First-principles data

At the PBEsol level, Rb7S18Sc15 (0001) (R-3) shows a surface energy γ of 0.07 J/m^2.
According to r²SCAN, the (310) surface of TiTa2 (P42/mnm) has a surface energy γ of 2.45 J/m^2.
At the r2SCAN+rVV10 level, Cu4Ga2GeS8Zn (001) (P-42m) (remark: may be polar) shows a surface energy γ of 1.44 J/m^2.
According to r2SCAN+rVV10, the (100) surface of MoSi7Se8S7F (P1) has a surface energy γ of 0.11 J/m^2.
At the r2SCAN+rVV10 level, Ag12AsCd11Ga12GdTe35 (001) (Cm) (remark: may be polar) shows a surface energy γ of 0.44 J/m^2.
At the r²SCAN level, Al14Ca12O33 (130) (I-4) shows a surface energy γ of 1.19 J/m^2.
According to r²SCAN, AgBiF4 (102) (P4/mmm) has a surface energy γ of 0.41 J/m^2.
According to r²SCAN, Al2LaO12Sr3Ta2 (001) (P-4m2) has a surface energy γ of 1.30 J/m^2.
At the r2SCAN+rVV10 level, IrSSi (010) (P21/c) shows a surface energy γ of 1.84 J/m^2.
At the r²SCAN level, Co2HfLi2Si2Zr (001) (P-4m2) (spin polarization neglected) (remark: may be polar) shows a surface energy γ of 2.00 J/m^2.
According to r2SCAN+D4, Nb2S (021) (Cmcm) has a surface energy γ of 1.90 J/m^2.
At the r²SCAN level, Al2As2MgTe2Zn (102) (P-421m) shows a surface energy γ of 0.50 J/m^2.
According to r²SCAN, the (11-20) surface of Mg2Cu3Ga (R-3m) has a surface energy γ of 1.45 J/m^2.
At the r2SCAN+rVV10 level, Cu2NaS4Sb (112) (I-4) (remark: may be polar) shows a surface energy γ of 0.46 J/m^2.
At the r²SCAN level, the (101) surface of Li3Ca2PN4 (P21/m) (remark: may be polar) shows a surface energy γ of 1.50 J/m^2.
At the r²SCAN level, the (211) surface plane of β-brass (CuZn) (Pm-3m) shows a surface energy γ of 1.41 J/m^2.